CrV3AsSe3 in Pm, #6 by r²SCAN → maximum local magnetic moment 2.95 μ_B, μ_0M_s 0.00 T, E(lowest non-FM order) − E(FM) -150 meV per magnetic atom